the reaction Ir(C2H5)(CO)3* + H* → Ir(CO)3* + C2H6* on Al/Ir-terminated IrAl(110) was studied in RPBE//rev-vdW-DF2, where its activation energy Ea (reference: reactants adsorbed separately) equals 1.00 eV.

Within ωB97M-V/SMD//B3LYP-D4 with no outer waters, aqueous [Cu(C2H4NO2)(OH)]⁻ (linear, singlet, ligand bound by 1 amine N; ligand, in any protonation state: glycinate) is found to have a highest occupied MO energy of -8.300 eV, an ε_LUMO (orbital may be diffuse) of 0.893 eV, a continuum solvation energy of -335.1 kJ mol⁻¹ and a dipole moment relative to the centre of mass of 14.00 D.

gaseous Cr(OH)2⁻ (anion of: dihydroxochromium) was studied in ωB97M-V//ωB97X-D3(BJ), where its spin degeneracy of the electronic ground state equals 6.

The reaction SiH4(g) + NH2* → NH(SiH3)* + H2(g) (exchange with a surface group; the two bonds swap partners) at a surface Ga atom on H-terminated GaN(0001) apart from the reaction site (3/4 ML H, with an H-terminated Ga neighbour, 1.05 nm² supercell) was studied in r2SCAN+rVV10 (remark: the saddle covers only a later part of the step; the surface rearranged as it relaxed), where its Bader charge on the reacting N atom in the transition state equals -1.69 e and its Bader charge on the reacting Si atom in the transition state equals 2.88 e.

Within r2SCAN, an O atom (neighbours Ga at 1.83 Å (which has 4 O), Ga at 1.93 Å (4 O), Ga at 2.02 Å (5 O); 2.38 Å from the defect) at an O vacancy (charge 0; the missing O was bonded to 4 Ga; nearest metals Ga at 1.4 Å, Ga at 2.0 Å, Ga at 2.1 Å, Ga at 2.2 Å and Ga at 3.4 Å) in amorphous Ga2O3 (remark: such values missed their lab check; a learned potential made the glass) is found to have a ¹⁷O NMR quadrupolar coupling parameter C_Q of 6.38 MHz and an asymmetry ηQ of the quadrupole coupling tensor of 0.30.

Within PW6B95-D3(BJ)//ωB97X-D3(BJ), the product complex of the gas-phase protolysis IrCp(CO)2 + HI → IrI(CO)2 + CpH (S = 0) (remark: not checked against measurements) is found to have a relative enthalpy ΔH at 298 K (isolated reactants taken as zero) of -49.0 kJ mol⁻¹.

the (0001) I2 stacking fault in random hcp Ti0.833Al0.167 (segregation not included) was studied in RPBE on r2SCAN geometries (remark: the same calculation in r2SCAN missed its lab check), where its stacking fault energy (SFE) equals 134 mJ/m².

the reaction Ru(CH2C(CH)CH2)(cymene)* → Ru(cymene)* + CH2C(CH)CH2* on Ru(0001) (cymene: p-cymene) was studied in optB88-vdW//rev-vdW-DF2 (remark: this method puts whole depositions too far uphill), where its energy of reaction with all species adsorbed separately equals 0.13 eV.